Q: What does r2SCAN give for an orthorhombic Zn2NCl(100) slab (Pna2_1, no. 33)?
A: The γ_surf is 0.7 J m-2.

Q: What does r2SCAN give for a trigonal SnAt2(10-13) slab (P-3m1, no. 164)?
A: The γ_surf is 0.1 J m-2.

Task: estimate the r2SCAN result for a trigonal TiVAs2(01-11) slab (P-3m1, no. 164).
Answer: γ_surf 1.2 J m-2

Task: estimate the r2SCAN result for an orthorhombic CrMnFeC(102) slab (Pna2_1, no. 33).
Answer: γ_surf 2.3 J m-2